DFT results

[DFT (PBEsol)] In1 Nb2 Ru3(110) surface in P4/mmm, 6.7-Å-thick slab: surface energy σ = 2.03 J/m2
[vdW-DF2] ordered In0.5GaAl0.5O3(010) surface in C2/c, 9.0-Å-thick slab (remark: doubtful: it includes the strain energy of another functional's geometry): surface energy σ = 1.09 J/m2
[PET-MAD-S 1.6+D3(BJ) (machine-learned potential)] MgCdSSe in P3m1, (11-20) surface, 6.3 Å film: surface energy σ = 0.61 J/m2
[r2SCAN+D3(BJ)-ATM] Ba3LaO4 in C2/m, (010) surface, 9.4 Å film: surface energy σ = 0.98 J/m2
[MACE-MPA-0 (machine-learned potential)] Ir1 Ru1 Si2 Sr1(100) surface in I-4m2, 12.5-Å-thick slab: surface energy σ = 1.60 J/m2
[r2SCAN meta-GGA] ordered HfAs0.5P0.5(11-20) surface in P6_3/mmc, 9.2-Å-thick slab (remark: doubtful: it includes the strain energy of another functional's geometry): surface energy σ = 1.83 J/m2
[MACE-MPA-0 (machine-learned potential)] Al1 Ca1 Pt1 Sr1(11-20) surface in R3m, 6.5-Å-thick slab: surface energy σ = 0.63 J/m2
[r2SCAN meta-GGA] C1 Ge3 Si6(11-20) surface in R3m, 5.6-Å-thick slab (remark: doubtful: the cells may differ in a second way, such as a distortion that only some of them made, so their differences needn't come from the stated change): surface energy σ = 1.04 J/m2
[HISS] Mg3 Ni4 Ti1(110) surface in P4/mmm, 10.5-Å-thick slab (remark: doubtful: it includes the strain energy of another functional's geometry): surface energy σ = 1.50 J/m2
[r2SCAN+D3(BJ)-ATM+SOC] cadmium diarsenide(100) surface in P4_12_12, 8.4-Å-thick slab (remark: doubtful: it includes the strain energy of another functional's geometry): surface energy σ = 0.74 J/m2
[r2SCAN meta-GGA] NdIr2Ge2 in P4/nmm, (100) surface, 4.2 Å film: surface energy σ = 1.29 J/m2
[DFT (PBEsol)] Ba2 P1 Sb1 Sn1(010) surface in P2_1/m, 4.6-Å-thick slab: surface energy σ = 0.48 J/m2
[DFT (PBEsol)] Ge2 Pt3 Si2(001) surface in C2/m, 10.0-Å-thick slab: surface energy σ = 1.28 J/m2
[DFT-LDA] stannite Cu2HgSiTe4 in I-42m, (100) surface, 12.2 Å film (remark: doubtful: it includes the strain energy of another functional's geometry): surface energy σ = 0.89 J/m2
[HSE06 hybrid DFT] Sn1 Ta8(100) surface in I4/mmm, 14.7-Å-thick slab (remark: doubtful: it includes the strain energy of another functional's geometry): surface energy σ = 3.18 J/m2
[DFT-LDA] SrCuAs in P63/mmc, (11-20) surface, 4.2 Å film (remark: doubtful: it includes the strain energy of another functional's geometry): surface energy σ = 0.99 J/m2